Compound  Space group  System  Method  Average volume per atom [Å^3/atom]
monoclinic Al7P6Sb  No. 8  +0.75% uniaxial deformation along [010]  DFT-PBEsol  21.6